Calculated properties

Within OFR2, TiSn2Pt2Se10 (space group #12) is found to have a computed bandgap of 0.00 eV.